Crystal, Symmetry, Theory, ΔEf [eV per atom]
Li2AgI3, Cmc21, hybrid DFT (HSE06), -1.05